Computed values

When V₁₅Cr (Cmmm) is calculated with r²SCAN, the V 3d partial density of states at the Fermi level per eV per V atom is 1.32 and the Cr 3d partial density of states at the Fermi level per eV per Cr atom is 0.75.
When Sr₂Ni₃N₂ (Cmce) is calculated with r²SCAN, the Sr 4d partial density of states at the Fermi level per eV per Sr atom is 0.18, the Ni 3d partial density of states at the Fermi level per eV per Ni atom is 0.51 and the N 2p partial density of states at the Fermi level per eV per N atom is 0.28.
When Pt6Cu5Al (Cmmm) is calculated with r²SCAN, the Pt 5d partial density of states at the Fermi level per eV per Pt atom is 0.40, the Cu 3d partial density of states at the Fermi level per eV per Cu atom is 0.23 and the Al 3p partial density of states at the Fermi level per eV per Al atom is 0.19.
When Ag3BiCd2O6 (C2/m) is calculated with r²SCAN, the Ag 4d partial density of states at the Fermi level per eV per Ag atom is 0.079, the Bi 6s partial density of states at the Fermi level per eV per Bi atom is 0.001, the Bi 6p partial density of states at the Fermi level per eV per Bi atom is 0.00, the Cd 4d partial density of states at the Fermi level per eV per Cd atom is 0.005 and the O 2p partial density of states at the Fermi level per eV per O atom is 0.035.
We ran r²SCAN on W₂RhPt (P4/mmm) and found that its W 5d partial density of states at the Fermi level per eV per W atom is 0.75, its Rh 4d partial density of states at the Fermi level per eV per Rh atom is 0.43 and its Pt 5d partial density of states at the Fermi level per eV per Pt atom is 0.26.
We ran r²SCAN on AgAu₄Zn₂ (I4/mmm) and found that its Ag 4d partial density of states at the Fermi level per eV per Ag atom is 0.050, its Au 5d partial density of states at the Fermi level per eV per Au atom is 0.11 and its Zn 3d partial density of states at the Fermi level per eV per Zn atom is 0.003.
When Hf₆FeAl₂ (P6̄2m) is calculated with r²SCAN, the Hf 5d partial density of states at the Fermi level per eV per Hf atom is 0.94, the Fe 3d partial density of states at the Fermi level per eV per Fe atom is 0.67 and the Al 3p partial density of states at the Fermi level per eV per Al atom is 0.27.
When Ta₂VSb (Ama2) is calculated with r²SCAN, the Ta 5d partial density of states at the Fermi level per eV per Ta atom is 0.32, the V 3d partial density of states at the Fermi level per eV per V atom is 0.69, the Sb 5s partial density of states at the Fermi level per eV per Sb atom is 0.002 and the Sb 5p partial density of states at the Fermi level per eV per Sb atom is 0.019.